Simulation summary

crystal & symmetry & system & functional & remark & result \\
\hline
indium phosphide & - & Vac_In defect, charge 0, spin 1/2, about Cs symmetry, nucleus: In with 3 P at 2.59 to 2.60 Å, with the most spin & HSE06 & a lower, rearranged state exists; the state is in doubt; the isotropic part lacks core polarization & principal ¹¹⁵In hyperfine value (smallest in size) 3728 MHz; principal ¹¹⁵In hyperfine value (middle in size) 3728 MHz; principal ¹¹⁵In hyperfine value (largest in size) 3999 MHz \\
amorphous InGaZnO4 & - & Zn atom (bonded to 4 O; 2.91 Å from the defect) at interstitial H (charge -1; as H on metal; nearest metals Ga at 1.6 Å, Ga at 2.6 Å, In at 2.7 Å, Zn at 2.9 Å and Ga at 3.0 Å) & r²SCAN & such values missed their lab check; a learned potential made the glass; usually not the lowest form at this charge & quadrupole coupling C_Q of ⁶⁷Zn -21.7 MHz; field-gradient asymmetry η 0.81 \\
amorphous indium gallium oxide with an atomic In:Ga ratio of 3:1 & - & O atom (bonded to 1 In and 2 Ga; 3.84 Å from the defect) at interstitial H (charge -1; as a hydroxyl; nearest metals Ga at 2.4 Å, Ga at 2.5 Å, In at 2.7 Å, Ga at 2.8 Å and In at 3.0 Å) & LAK on r2SCAN geometries & such values missed their lab check; a learned potential made the glass; it may ionize in a larger cell; metals trap two of the electrons, and in HSE06 such forms are almost never as stable as charge +1; includes a lasting rearrangement of the glass & quadrupole coupling C_Q of ¹⁷O 5.69 MHz \\
MnP-type NiSi(010) / one sheet of h-BN / MnP-type NiSi(010) junction & - & stacking order bottom→top, 3:16:3 surface-cell matching, strains up to 2%, each layer's close-packed direction rotated by 10°, then 10°, relative to the one beneath, sheet aligned by its zigzag rows & rev-vdW-DF2 & the same calculation in r2SCAN missed its lab check; an idealized interface; a layer is distorted or partly rebuilt; a lower structure may exist & work of adhesion (between the h-BN and the upper NiSi) 0.40 J/m² \\
4H-SiC & P63mc & Mg on Si's site next to a vacancy of C, 4H polytype, charge +1, spin 1/2, on the hexagonal site of Si and the quasi-cubic site of C, about C1 symmetry, nucleus: Si with 4 C at 1.86 to 1.89 Å, 1.86 Å from the atom with the most spin & r2SCAN on HSE06 geometries & - & net spin on the atom (in its Voronoi cell) -0.001 electrons \\
gaseous GaCl2(Me-amd) & - & Me-amd: N,N'-dimethylacetamidinato & PBE0-D3(BJ) & - & dipole moment 6.52 D; HOMO energy -6.80 eV; calculated HOMO-LUMO gap 6.22 eV; zero-point energy 352.1 kJ/mol; standard entropy at 298 K 489 J/(mol K); harmonic wavenumber of the strongest infrared band 1601 cm-1 \\
β-Si3N4(0001) with 6.0 F and 6.0 NH per nm² & - & ligand transfer F* + HCl → Cl* + HF, which hands Cl to a top Si atom (originally bonded to 3 N and 1 F), 1.50 nm² cell & transition-state theory on HSE06-D3(BJ)//r2SCAN+rVV10 & r2SCAN+rVV10 missed its lab check on barriers & log10 of the rate of crossing the barrier in s⁻¹ (from the gas at 1 Torr, per free site, 150 °C) -20.7; log10 of the rate of crossing the barrier in s⁻¹ (from the gas at 1 Torr, per free site, 250 °C) -16.3; log10 of the rate of crossing the barrier in s⁻¹ (from the gas at 1 Torr, per free site, 350 °C) -13.2; log10 of the rate constant of crossing the barrier in s⁻¹ (from the adsorbed state, 150 °C) -14.3; log10 of the rate constant of crossing the barrier in s⁻¹ (from the adsorbed state, 250 °C) -9.4; log10 of the rate constant of crossing the barrier in s⁻¹ (from the adsorbed state, 350 °C) -6.1 \\
neutral Zr atom interacting with a neutral Cd atom in vacuum & - & lowest state identified, atoms colliding head-on, vs. initial relative kinetic energy & scalar-relativistic PBE0 & not checked against measurements & distance of closest approach (at 1 eV) 2.284 Å; distance of closest approach (at 3 eV) 2.080 Å; distance of closest approach (at 10 eV) 1.785 Å; distance of closest approach (at 30 eV) 1.489 Å; distance of closest approach (at 100 eV) 1.178 Å; distance of closest approach (at 300 eV) 0.927 Å \\
OH-terminated amorphous Al2O3 (7.2 OH nm⁻²) & - & reaction MoCl5 → MoCl4* + Cl* at a full inhibitor layer of butylphosphonic acid (bound by BuPO3H2 + OH* → PC4H10O3* + H2O; 5.4 per nm²), less one molecule per cell,, lateral cell area: 1.11 nm² & optB88-vdW//r2SCAN+rVV10 & not checked against measurements; a surface atom is drawn up, over an unknown barrier; one patch of a glass that a learned potential made; the reference layer relaxed to a lower form; the slab has a lower form & reaction energy (from the separated reactants to the adsorbed products) -1.11 eV \\
CH3C(CH)NC(CH3)O(ads) on Cu(111) & - & - & RPBE//rev-vdW-DF2 & the same calculation in rev-vdW-DF2 missed its lab check & formation energy (against CH4(g), NH3(g), H2O(g) and H2(g)) 7.66 eV \\
clean ruthenium (0001) surface & - & reaction Hf(NO3)4 → HfN4O12* (with its ring open) at a full inhibitor layer of acetic acid (bound by AcOH → C2H3O2* + ½ H2; 7.6 per nm²), 10 Pa gas pressure, 1.57 nm² cell & transition-state theory on r2SCAN+rVV10 & not checked against measurements; an inhibitor lifts off the surface, over an unknown barrier; includes a rearrangement of the surface; the adsorbed precursor is ionized, so this holds only at about one per cell; the inhibitors move aside, over an unknown barrier; with estimated vibrations & Arrhenius activation energy of the reaction from the adsorbed state (250 °C) 0.44 eV; log10 of the prefactor of the reaction from the adsorbed state in s⁻¹ (250 °C) 12.0; log10 of the rate constant of the reaction from the adsorbed state in s⁻¹ (250 °C) 7.7 \\
diamond cubic Si & Fd-3m & interstitial Fe, charge +1, 3 unpaired electrons, no free-carrier scattering, 1e20 defects/cm³ & r2SCAN + T-matrix and Boltzmann transport & this method missed its lab check on dopants that give free carriers; leaves out scattering by the defect's spin or reorientation; rough, as its electronic state depends on the k-points & lattice thermal conductivity at 300 K (with only the defect's force-constant change, as if it had no mass) 122 W/(m K) \\
amorphous mixed oxide of indium, gallium and zinc in the atomic proportions 5:1:6 & - & Zn atom (bonded to 4 O; 3.96 Å from the defect) at an O vacancy (charge 0; the missing O was bonded to 1 In, 1 Ga and 1 Zn; nearest metals Ga at 1.5 Å, Zn at 1.7 Å, In at 2.4 Å, Zn at 3.2 Å and In at 3.7 Å) & r²SCAN & such values missed their lab check; a learned potential made the glass & quadrupole coupling C_Q of ⁶⁷Zn -19.1 MHz; field-gradient asymmetry η 0.57 \\
amorphous mixed oxide of indium, gallium and zinc in the atomic proportions 1:3:6 & - & O atom (neighbours Ga at 1.87 Å (which has 4 O), Ga at 1.91 Å (4 O), Ga at 1.91 Å (4 O)), melt-quench model no. 3, without defects, 1 eV smearing, energy calibration from the experimental ZnO peak position & r2SCAN with a full core hole & such values missed their lab check; a learned potential made the glass & onset of the O K-edge absorption (where the cross-section reaches 0.25 Mb) 533.21 eV; centroid of the O K-edge absorption (over 528 to 548 eV) 538.75 eV; peak energy of the O K-edge absorption (1st of 3 peaks) 534.7 eV; peak energy of the O K-edge absorption (2nd of 3 peaks) 537.8 eV; peak energy of the O K-edge absorption (3rd of 3 peaks) 546.9 eV \\
Si at the Σ5 (210)/[001] symmetric tilt GB in body-centred cubic Mo & - & areal solute density 1/0.89 nm⁻² & GGA-PBEsol & only its sign in r2SCAN was checked against measurements & Rice-Wang change in the work of separation per solute atom (negative if embrittling) (solute at its most stable site on either fracture surface) -0.32 eV \\
SiClCH2CHCH2(a) → SiCH2CHCH2(a) + Cl(a) on the Si-terminated (111) face of NiSi2 & - & - & harmonic transition-state theory on r2SCAN+rVV10//rev-vdW-DF2 & the same calculation in rev-vdW-DF2 missed its lab check on barriers & log10 of the forward rate constant in s⁻¹ (200 °C) 5.3; log10 of the forward rate constant in s⁻¹ (300 °C) 6.6; log10 of the forward rate constant in s⁻¹ (400 °C) 7.5; log10 of the backward rate constant in s⁻¹ (300 °C, per site at unit coverages) 5.8 \\